Computed values

[r2SCAN] Zr2Nb4C3P3 (space group C2/c): orbital-resolved DOS at E_F for Zr 4d (eV⁻¹ per Zr atom) = 0.29, orbital-resolved DOS at E_F for Nb 4d (eV⁻¹ per Nb atom) = 0.48, orbital-resolved DOS at E_F for C 2p (eV⁻¹ per C atom) = 0.060, orbital-resolved DOS at E_F for P 3p (eV⁻¹ per P atom) = 0.083
[r2SCAN] cubic NbFe₄Ir (space group #216): orbital-resolved DOS at E_F for Nb 4d (eV⁻¹ per Nb atom) = 1.19, orbital-resolved DOS at E_F for Fe 3d (eV⁻¹ per Fe atom) = 0.82, orbital-resolved DOS at E_F for Ir 5d (eV⁻¹ per Ir atom) = 0.93
[r2SCAN+rVV10] monoclinic La₄Bi₂AsSe (space group #10): orbital-resolved DOS at E_F for Se 4p (eV⁻¹ per Se atom) = 0.039
[r2SCAN] hexagonal Hf₆Sn₂As (space group #189): orbital-resolved DOS at E_F for Hf 5d (eV⁻¹ per Hf atom) = 0.40, orbital-resolved DOS at E_F for Sn 5s (eV⁻¹ per Sn atom) = 0.003, orbital-resolved DOS at E_F for Sn 5p (eV⁻¹ per Sn atom) = 0.091, orbital-resolved DOS at E_F for As 4s (eV⁻¹ per As atom) = 0.008, orbital-resolved DOS at E_F for As 4p (eV⁻¹ per As atom) = 0.022
[r2SCAN] Zr2Ru3Ga2 (space group C2/m): orbital-resolved DOS at E_F for Zr 4d (eV⁻¹ per Zr atom) = 0.32, orbital-resolved DOS at E_F for Ru 4d (eV⁻¹ per Ru atom) = 0.69, orbital-resolved DOS at E_F for Ga 4s (eV⁻¹ per Ga atom) = 0.050, orbital-resolved DOS at E_F for Ga 4p (eV⁻¹ per Ga atom) = 0.33
[r2SCAN] YMg3Pd4 (space group P4/mmm): orbital-resolved DOS at E_F for Y 4d (eV⁻¹ per Y atom) = 0.51, orbital-resolved DOS at E_F for Pd 4d (eV⁻¹ per Pd atom) = 0.13
[r2SCAN] Zr2Au6Zn (space group C2/m): orbital-resolved DOS at E_F for Zr 4d (eV⁻¹ per Zr atom) = 0.82, orbital-resolved DOS at E_F for Au 5d (eV⁻¹ per Au atom) = 0.058, orbital-resolved DOS at E_F for Zn 3d (eV⁻¹ per Zn atom) = 0.006
[r2SCAN] rhombohedral Ba₃Pt₂O₉ (space group #167): orbital-resolved DOS at E_F for Ba 5d (eV⁻¹ per Ba atom) = 0.048, orbital-resolved DOS at E_F for Pt 5d (eV⁻¹ per Pt atom) = 0.63, orbital-resolved DOS at E_F for O 2p (eV⁻¹ per O atom) = 0.29